At the r²SCAN level, orthorhombic La<sub>5</sub>YIn<sub>6</sub> [No. 71] shows an imaginary part of the interband dielectric function at 3 eV of 9.8 and an imaginary part of the interband dielectric function at 5 eV of 5.0.

According to r²SCAN, rhombohedral Hf<sub>2</sub>Pd<sub>3</sub>Au<sub>3</sub> [No. 155] has a reflectance at 450 nm of 50 %, a reflectance at 550 nm of 54 %, a reflectance at 633 nm of 55 % and a reflectance at 650 nm of 54 %.

At the r2SCAN+rVV10 level, monoclinic C<sub>12</sub>H<sub>12</sub>Cl<sub>4</sub>Cu<sub>2</sub>N<sub>6</sub> [No. 15] shows a calculated energy band gap of 1.2 eV.

At the r²SCAN level, rhombohedral Sc<sub>4</sub>Mg<sub>3</sub>Sn [No. 166] shows a total magnetic moment per atom of 0.0 Bohr magnetons per atom.

According to r²SCAN, tetragonal Sr<sub>8</sub>Mg [No. 139] has a small-sphere absorption in water over the 400–700 nm range of 68 μm²/μm³ and a small-sphere absorption in water over the 700–1350 nm range of 7.5 μm²/μm³.

At the r²SCAN level, trigonal LiBaCu<sub>2</sub>P<sub>2</sub> [No. 164] shows a real dielectric function ε<sub>1</sub>(633 nm) of 3.3 and an ε″(633 nm) of 6.4.

According to HSE06, trigonal TlAgZrF<sub>6</sub> [No. 149] has a calculated E<sub>g</sub>^dir of 5.50 eV, a calculated band-gap energy (incl. SOC) of 5.21 eV and a calculated direct band gap with SOC of 5.30 eV.

According to r2SCAN+U shifted to the HSE06 gap, orthorhombic Li<sub>2</sub>CrTiO<sub>4</sub> [No. 62] has a refractive index extrapolated to infinite wavelength of 2.16, an ε<sub>∞</sub> of 4.66, a refractive index at a wavelength of 589 nm of 2.47, a long-wavelength Δn of 0.133, a birefringence at 589 nm of 0.512 and a photon energy hν at the 1 per micron onset of direct absorption of 2.17 eV.

At the r2SCAN+U level, orthorhombic MgFeAlO<sub>4</sub> [No. 74] shows an electric field gradient V<sub>zz</sub> at Al of -1.07 ×10²¹ V/m², a quadrupole asymmetry parameter for aluminum of 0.52, a magnitude of the Al quadrupole coupling constant of 3.79 MHz and a frequency of the uppermost Al NQR line of 1.08 MHz.

According to r²SCAN, hexagonal BaOsH<sub>9</sub> [No. 194] has a N_5d(E<sub>F</sub>) of Ba in states/(eV·Ba atom) of 0.45, a N_5d(E<sub>F</sub>) of Os in states/(eV·Os atom) of 0.36 and a N_1s(E<sub>F</sub>) of H in states/(eV·H atom) of 0.034.

According to r²SCAN, rhombohedral La<sub>2</sub>ZnRhO<sub>6</sub> [No. 148] has a number of electrons in occupied 4d states per Rh atom of 6.9, an occupied Rh 4d band center relative to the Fermi level of -3.34 eV, a number of electrons in occupied 2p states per O atom of 4.9 and an occupied O 2p band center relative to the Fermi level of -3.28 eV.

At the r²SCAN level, rhombohedral V<sub>2</sub>WRu<sub>9</sub> [No. 160] shows a mean atoms-in-molecules (AIM) charge on V of 1.17 e, a mean atoms-in-molecules (AIM) charge on W of 0.90 e and a mean atoms-in-molecules (AIM) charge on Ru of -0.36 e.

According to r²SCAN, tetragonal Fe<sub>2</sub>Rh<sub>5</sub>Cu [No. 139] has a ρ × λ (worst axis) of 9.97 ×10⁻¹⁶ Ω m² and a degree of spin polarization of the current of 16 %.

At the r2SCAN+rVV10 level, monoclinic KAuBr<sub>2</sub>Cl<sub>2</sub> [No. 15] shows a volume per atom of 28 A^3/atom.

At the r2SCAN+rVV10 level, SbNS2Cl6 [Immm] shows a hole effective mass along the b axis of 1.3 m0, a hole eff. mass (a direction) of 1.3 m0 and a m<sub>h</sub>* (∥ c) of 2.8 m0.

At the r²SCAN level, ScAg2Au [I-4m2] shows an ω<sub>p</sub> of 4.86 eV, a root-mean-square Fermi velocity of 6.11 ×10⁵ m/s, a product of resistivity and mean free path of 13.7 ×10⁻¹⁶ Ω m², a ħω_p,min of 3.93 eV, a highest plasma frequency ω<sub>p</sub> in any direction of 5.27 eV and a figure of merit ρλ along the optimal transport axis of 12.0 ×10⁻¹⁶ Ω m².